When rhombohedral Cr1 Mn3 V2 (R-3m, rhombohedral) is calculated with PET-OMat-S (machine-learned potential), the mean atomic volume is 12.0 Å³/atom.

When TiTa2Al2 (P4/mbm) is calculated with r2SCAN meta-GGA, the average DOS within approximately ±0.2 eV of the Fermi level is 0.582 states/eV per atom, the G<sub>VRH</sub> is 108.8 GPa, the Young's modulus (Voigt–Reuss–Hill average) is 266.9 GPa, the elastic stiffness coefficient c<sub>11</sub> is 297.6 GPa, the elastic stiffness coefficient c<sub>12</sub> is 66.01 GPa and the elastic stiffness coefficient c<sub>13</sub> is 126.2 GPa.

When orthorhombic Cl1 La1 Se1 (Pnma, orthorhombic) is calculated with MACE-MPA-0 (machine-learned potential), the mean atomic volume is 25.5 Å³/atom.

When tetragonal Cu2 Se4 Zn1 Zr1 (I-42m, tetragonal) is calculated with DFT (PBEsol), the E<sub>f</sub> is -0.59 eV per atom.

We ran SG4 on tetragonal Ca1 P2 Pd4 Si2 Y1 (P4mm, tetragonal) (+3% uniaxial strain along [110]) and found that its average DOS within approximately ±0.2 eV of the Fermi level is 0.412 states/eV per atom, its E(ε) − E(0) is 4.402 meV per atom and its tension-positive uniaxial stress is 2.819 GPa.

We ran r2SCAN meta-GGA on rhombohedral In1 Mg2 O6 Sb1 (R3, rhombohedral) (+2% uniaxial strain along [0001], other dimensions held) and found that its median optical transition energy E<sub>med</sub> is 9.623 eV, its E(ε) − E(0) is 3.398 meV per atom and its tension-positive uniaxial stress is 5.313 GPa.

We ran r2SCAN meta-GGA on MgLi2SiSe4 (I-42m) and found that its strong optical absorption onset E<sub>onset</sub> at 10 μm⁻¹ is 3.765 eV, its 589 nm reflectivity is 16.07 %, its 589 nm refractive index is 2.338, its extinction coefficient at 589 nm is 0.000, its 193 nm refractive index is 2.607 and its extinction coefficient at 193 nm is 1.178.

We ran DFT (PBEsol) on trigonal Hf1 P2 Rh2 (P-3m1, trigonal) (on the lattice of HfCo2P2) and found that its calculated bandgap energy is 0.00 eV.

When W3Mo2 (Fmmm) (+1.5% uniaxial strain along [001]) is calculated with DFT-LDA, the mean atomic volume is 15.4 Å³/atom.

We ran vdW-DF3-opt1 on tetragonal Bi2 Cd1 Sn2 (I4/mmm, tetragonal) and found that its average DOS within approximately ±0.2 eV of the Fermi level is 0.532 states/eV per atom.

We ran r2SCAN meta-GGA on rhombohedral Co9 Hf1 Zr2 (R-3m, rhombohedral) (+2% biaxial strain in the (0001) plane) and found that its lattice strain perpendicular to the (0001) planes is -1.416 %.

When Ca2LiGa3Al4 (P-4m2) is calculated with DFT (PBEsol), the E<sub>f</sub> is -0.32 eV per atom.

When tetragonal Al4 Co5 Cu1 (P4/mmm, tetragonal) (at 2.5 GPa) is calculated with r2SCAN meta-GGA, the total magnetic moment per atom is 0.16 μ_B/atom.

When YNiGe2 (Cmcm) is calculated with PBEsol+DMFT, the maximum dynamically screened moment of a d shell in the paramagnetic state is 0.039 μ_B, the largest instantaneous d-shell magnetic moment is 0.974 μ_B and the quasi-particle mass in units of the bare band mass is 1.086.

We ran r2SCAN meta-GGA on Sc2O3 (Pbca) (+3.6% biaxial strain in the (100) plane) (remark: doubtful: the result may have an error that comes from the set-up or the analysis) and found that its average electron effective mass is 2.71 m0.

When triclinic As1 Ge2 P2 Sb1 Zn2 (P1, triclinic) is calculated with DFT (PBEsol), the E<sub>f</sub> is -0.10 eV per atom.

We ran PBEsol+DMFT on tetragonal Co2 Ge1 La1 Sb1 (P4/nmm, tetragonal) and found that its maximum dynamically screened moment of a d shell in the paramagnetic state is 0.518 μ_B, its largest instantaneous d-shell magnetic moment is 1.477 μ_B and its quasi-particle mass in units of the bare band mass is 1.659.

When tetragonal Fe4 Pt1 (I4/m, tetragonal) (spins parallel) is calculated with MGGAC, the total magnetic moment per atom is 2.36 μ_B/atom.

When trigonal Cl5 Fr4 I1 K2 (P-3m1, trigonal) (at 6 GPa) is calculated with r2SCAN meta-GGA, the directional harmonic mean hole mass ⟨1/m<sub>h</sub>*⟩⁻¹ is 1.044 m0.

We ran r2SCAN meta-GGA on monoclinic Al2 S2 Se3 (Cm, monoclinic) and found that its average electron effective mass is 0.66 m0.

When MnFe4Pt3 (Pm) (+2% biaxial strain in the (001) plane, other dimensions held) is calculated with r2SCAN meta-GGA, the average DOS within approximately ±0.4 eV of the Fermi level is 0.690 states/eV per atom, the largest atomic spin magnetic moment is 3.944 μ_B, the E(ε) − E(0) is 12.91 meV per atom and the average of the two in-plane principal stresses (tension taken as positive) is 7.212 GPa.

Measurements on In3 Se4 (phase not stated) find an optical gap of 0.55 eV (approximate, self-doped n-type). When rhombohedral In3 Se4 (R-3m, rhombohedral) (-1.2% uniaxial strain along [1-100]) is calculated with HSE12s, the calculated bandgap energy is 0.00 eV.

We ran PET-MAD-S 1.6+D3(BJ) (machine-learned potential) on orthorhombic Al1 As2 B3 N2 (Pmm2, orthorhombic) and found that its E<sub>f</sub> is 0.06 eV per atom.

When rhombohedral Ni1 Pt3 Se8 (R-3m, rhombohedral) is calculated with rev-vdW-DF2, the average DOS within approximately ±0.4 eV of the Fermi level is 0.282 states/eV per atom.

We ran r2SCAN+D3(BJ) on monoclinic Mo1 Nb2 Se8 W1 (Pm, monoclinic) (-2% biaxial strain in the (001) plane) and found that its mean atomic volume is 20.5 Å³/atom.

We ran MACE-MPA-0 (machine-learned potential) on Hf4Pd (I4/mmm) and found that its G<sub>VRH</sub> is 43.06 GPa, its Young's modulus (Voigt–Reuss–Hill average) is 115.6 GPa, its Voigt-Reuss-Hill Poisson ratio ν<sub>VRH</sub> is 0.343, its longitudinal sound velocity v<sub>l</sub> (polycrystalline) is 3.688 km s⁻¹, its polycrystalline shear wave velocity is 1.805 km s⁻¹ and its Debye temperature from elastic constants is 220.1 K.

When SiSe2 (P-3m1) (-2% uniaxial strain along [11-20]) is calculated with SCAN0, the calculated E<sub>g</sub>^dir is 2.843 eV.

We ran HSE06 hybrid DFT on trigonal Al1 As1 In2 P2 (P3m1, trigonal) (+1.6% biaxial strain in the (0001) plane, other dimensions held) and found that its calculated E<sub>g</sub>^dir is 1.272 eV, its directional harmonic mean hole mass ⟨1/m<sub>h</sub>*⟩⁻¹ is 0.215 m0, its E(ε) − E(0) is 6.358 meV per atom and its average of the two in-plane principal stresses (tension taken as positive) is 2.548 GPa.

When a sheet of PbFBr (on the lattice of PbFI) is calculated with GLLB-SC, the directional harmonic mean hole mass ⟨1/m<sub>h</sub>*⟩⁻¹ is 1.108 m0.

When half-Heusler MnPtSn is calculated with HSE06 hybrid DFT, the E<sub>f</sub> is -0.63 eV per atom.

When rhombohedral As1 I1 Sr2 (R-3m, rhombohedral) is calculated with DFT (PBEsol), the elastic stiffness coefficient c<sub>13</sub> is 17.95 GPa, the elastic stiffness coefficient c<sub>33</sub> is 42.94 GPa, the elastic stiffness coefficient c<sub>44</sub> is 18.17 GPa, the Voigt-Reuss-Hill Poisson ratio ν<sub>VRH</sub> is 0.245, the longitudinal sound velocity v<sub>l</sub> (polycrystalline) is 3.440 km s⁻¹ and the polycrystalline shear wave velocity is 2.000 km s⁻¹.

When Cs2AgCuBr6 (I4/mmm) (+3% biaxial strain in the (001) plane) is calculated with PET-MAD-S 1.6+D3(BJ) (machine-learned potential), the E(ε) − E(0) is 9.023 meV per atom and the average of the two in-plane principal stresses (tension taken as positive) is 1.369 GPa.